Computed values

Within rev-vdW-DF2, atomic H on Al-terminated Al3Ta(110) with 17.2 H per nm² preadsorbed (supercell area of 1.4 nm²) (remark: the surface itself rearranges; the search may have missed a lower arrangement of the layer; may include a further rebuilding of the surface) is found to have a shortest H–Al bond length between adsorbate and surface of 1.59 Å.